DFT results

Task: estimate the r²SCAN+rVV10 result for Rb2PbCl4F2 (space group C2/m).
Answer: Rb 4p orbital occupancy per atom 6.0, mean energy of the filled rubidium 4p states measured from the valence band edge -8.19 eV, Pb 6s orbital occupancy per atom 1.1, mean energy of the filled lead 6s states measured from the valence band edge -7.17 eV, Pb 6p orbital occupancy per atom 0.9 and mean energy of the filled lead 6p states measured from the valence band edge -3.00 eV